Simulation summary

* Ti₂Nb₂WRu₃ (space group I4mm): HSE06 (remark: doubtful: it includes the strain energy of another functional's geometry) E_rel (reference: P4mm ordering, 17% unlike pairs) -23.54 meV atom⁻¹